First-principles data

[r2SCAN with HSE06 band edges] Ca3WO6 [R-3], Cl on O's site, site 18f at 0.03 0.19 0.4 (remark: further charges may be stable): number of unpaired spins in charge state +1 = 0.00, number of unpaired spins in charge state 0 = 1
[r2SCAN with HSE06 band edges] tetragonal Mg2TiO4, point defect Cl_O, Wyckoff 8d, x = 0.03, y = 0.26, z = 0.75 (remark: further charges may be stable): number of unpaired spins in charge state +1 = 0.00, number of unpaired spins in charge state 0 = 1
[r2SCAN+rVV10 with HSE06 band edges] Ca5Sn2As6 [Pbam], Sb on Sn's site: number of unpaired spins in charge state +1 = 0.00, number of unpaired spins in charge state 0 = 1, number of unpaired spins in charge state -1 = 0.00
[r2SCAN with HSE06 band edges] magnesium zinc sulfide (Mg2ZnS3) [Cc], point defect F_S, 4a position with (x, y, z) = (0.38, 0.24, 0.62): number of unpaired spins in charge state +1 = 0.00, number of unpaired spins in charge state 0 = 1, number of unpaired spins in charge state -1 = 0.00